Na2AsS3 (space group C2/m) by r2SCAN meta-GGA -> shortest As–S distance 2.15 angstrom, shortest Na–S distance 2.89 angstrom
tetragonal PtAl4Si (space group P4/mmm, #123) by r2SCAN meta-GGA -> shortest Pt–Al distance 2.53 angstrom, shortest Al–Si distance 2.60 angstrom
tetragonal LaMg4Ga2 (space group P42/mnm, #136) by r2SCAN meta-GGA -> shortest Mg–Ga distance 2.77 angstrom, shortest La–Ga distance 3.34 angstrom
monoclinic Ba2Pd6PtSb (space group C2/m, #12) by r2SCAN meta-GGA -> shortest Pd–Sb distance 2.59 angstrom, shortest Pd–Pt distance 2.68 angstrom, shortest Ba–Pd distance 3.27 angstrom
monoclinic Fe6Co (space group C2/m, #12) by r2SCAN meta-GGA -> shortest Fe–Co distance 2.44 angstrom, dNN(Fe–Fe) 2.46 angstrom
TiRuRh6 (space group P4/mmm) by r2SCAN meta-GGA -> dNN(Rh–Rh) 2.67 angstrom, shortest Ru–Rh distance 2.69 angstrom, shortest Ti–Rh distance 2.69 angstrom
orthorhombic Sc3Al (space group Immm, #71) by r2SCAN meta-GGA -> shortest Sc–Al distance 2.90 angstrom
rhombohedral Mn2HfSnO6 (space group R3, #146) by r2SCAN+U -> shortest Sn–O distance 2.04 angstrom, shortest Hf–O distance 2.05 angstrom, shortest Mn–O distance 2.11 angstrom
orthorhombic Sr2Ca5Sn3N2 (space group Cmmm, #65) by r2SCAN meta-GGA -> shortest Ca–N distance 2.28 angstrom, shortest Sr–N distance 2.57 angstrom, dNN(Sn–Sn) 3.19 angstrom, shortest Ca–Sn distance 3.32 angstrom
rhombohedral Ba2CaNi3F12 (space group R-3m, #166) by r2SCAN+U -> shortest Ni–F distance 1.97 angstrom, shortest Ca–F distance 2.44 angstrom, shortest Ba–F distance 2.53 angstrom
CaPdAs2 (space group Cmcm) by r2SCAN meta-GGA -> dNN(As–As) 2.45 angstrom, shortest Pd–As distance 2.51 angstrom, shortest Ca–As distance 2.97 angstrom
monoclinic CaPtH2F8 (space group C2/m, #12) by r2SCAN+rVV10 -> shortest H–F distance 1.00 angstrom, shortest Pt–F distance 1.94 angstrom, shortest Ca–F distance 2.27 angstrom